DFT results

| Crystal | Symmetry | Case | Functional | Remark | Result |
|---|---|---|---|---|---|
| titanium(III) nitride | Fm-3m | [111] tensile test at a constant confining pressure of 8 GPa, other stresses relaxed, stress and strain measured from the hydrostatically compressed state | r2SCAN | - | minimum eigenvalue of the acoustic tensor at 15% tensile strain 72.8 GPa; minimum eigenvalue of the acoustic tensor at 17.5% tensile strain 44.1 GPa |
| nickel monoaluminide | Pm-3m | [111] tensile test at a constant confining pressure of 8 GPa, other stresses relaxed, stress and strain measured from the hydrostatically compressed state | r2SCAN | - | minimum eigenvalue of the acoustic tensor at 12.5% tensile strain 21.8 GPa |
| molybdenum | Im-3m | under (110)[001] shear, all other stress components relaxed | r2SCAN | - | minimum acoustic wave modulus ρv_min² (28% shear strain) 25.4 GPa |
| gallium monoarsenide | F-43m | compressive loading in the [111] direction, uniaxial stress state | r2SCAN | past the first instability in r2SCAN | minimum Christoffel stiffness over all directions and polarizations (20% strain in compression) -1.0 GPa |
| Ir | Fm-3m | in tension along [100], other stresses relaxed | r2SCAN | past the first instability in r2SCAN | minimum eigenvalue of the acoustic tensor at 12.5% tensile strain 93.2 GPa; minimum eigenvalue of the acoustic tensor at 15% tensile strain 62.3 GPa; minimum eigenvalue of the acoustic tensor at 17.5% tensile strain 28.7 GPa |
| copper | Fm-3m | [111] tensile deformation with full transverse and shear relaxation | r2SCAN | past the first instability in r2SCAN | minimum eigenvalue of the acoustic tensor at 12.5% tensile strain -2.4 GPa; minimum eigenvalue of the acoustic tensor at 15% tensile strain -7.4 GPa; minimum eigenvalue of the acoustic tensor at 17.5% tensile strain -11.6 GPa |
| elemental tantalum | Im-3m | [111] tensile deformation with full transverse and shear relaxation | r2SCAN | the structure may change to another form before the highest stress; past the first instability in r2SCAN | minimum eigenvalue of the acoustic tensor at 22.5% tensile strain 14.9 GPa; minimum eigenvalue of the acoustic tensor at 25% tensile strain 9.5 GPa; minimum eigenvalue of the acoustic tensor at 27.5% tensile strain 3.4 GPa; minimum eigenvalue of the acoustic tensor at 32.5% tensile strain -10.3 GPa |
| magnesium monoxide | Fm-3m | under (110)[001] shear, all other stress components relaxed | r2SCAN | - | minimum acoustic wave modulus ρv_min² (21% shear strain) 47.5 GPa; minimum acoustic wave modulus ρv_min² (28% shear strain) 17.0 GPa |
| carbon | Fd-3m | under (111)[11-2] shear, all other stress components relaxed | r2SCAN | - | minimum acoustic wave modulus ρv_min² (28% shear strain) 97.2 GPa |
| InP | F-43m | in shear on (111) along [11-2], other stresses relaxed | r2SCAN | - | minimum acoustic wave modulus ρv_min² (31.5% shear strain) 5.6 GPa |
| boron monoarsenide | F-43m | under (111)[11-2] shear, all other stress components relaxed | r2SCAN | - | minimum acoustic wave modulus ρv_min² (35% shear strain) 13.5 GPa |
| gold | Fm-3m | [100] tensile deformation with full transverse and shear relaxation | r2SCAN | past the first instability in r2SCAN | minimum eigenvalue of the acoustic tensor at 10% tensile strain -4.2 GPa; minimum eigenvalue of the acoustic tensor at 17.5% tensile strain -16.2 GPa; minimum eigenvalue of the acoustic tensor at 27.5% tensile strain -25.9 GPa |
| wolfram | Im-3m | under (112)[-1-11] shear, all other stress components relaxed | r2SCAN | - | minimum acoustic wave modulus ρv_min² (17.5% shear strain) 4.8 GPa |
| Ru | P63/mmc | in compression along [2-1-10], other stresses relaxed | r2SCAN | - | minimum Christoffel stiffness over all directions and polarizations (10% strain in compression) 133.6 GPa; minimum Christoffel stiffness over all directions and polarizations (12% strain in compression) 90.3 GPa |
| hafnium dioxide | P2_1/c | baddeleyite, a < b < c, β = 100°, (010) biaxial loading, εxx = εyy > 0, σzz = 0 with z normal to the plane | r2SCAN | - | lowest Christoffel eigenvalue ρv² over all propagation directions (4% biaxial strain) 43.2 GPa |
| lanthanum(III) oxide | P-3m1 | A-type structure, in shear on (0001) along [-12-10], other stresses relaxed | r2SCAN | the structure may change to another form before the highest stress; the indices depend on the axes' setting, which may be turned 180° about c from the usual one | minimum acoustic wave modulus ρv_min² (38.5% shear strain) 6.2 GPa |